DFT results

Compound & System & Functional & Remark & Interfacial N–Mo contact density (N in the film, Mo in the electrode) [per nm²] & Minimum distance between N in the film and Mo in the electrode [Å] & ⟨d⟩ of N(film)–Mo(electrode) contacts [Å] & Interfacial Al–Mo contact density (Al in the film, Mo in the electrode) [per nm²] & Minimum distance between Al in the film and Mo in the electrode [Å] & ⟨d⟩ of Al(film)–Mo(electrode) contacts [Å] \\
\hline
a shorted capacitor of wurtzite Al0.67Sc0.33N (0001) between Mo(110) electrodes & 8 cation planes thick, ordered alloy with zigzag chains of the rarer cation, bcc Mo strained to fit the film, abrupt single-domain model, with Ta in place of the metal of the electrode's first plane at its top interface, polarized toward the top interface, at the interface that the polarization points away from & r2SCAN+rVV10 & not checked against measurements & 19.3 & 2.07 & 2.32 & 13.3 & 2.66 & 2.92 \\